Calculated properties

## HfMoC2 (R3m)
HSE12s results
theoretical electronic band gap: 0.0 eV

## CdLuAsS (R3m, no. 160)
HSE06 results
theoretical electronic band gap: 1.6 eV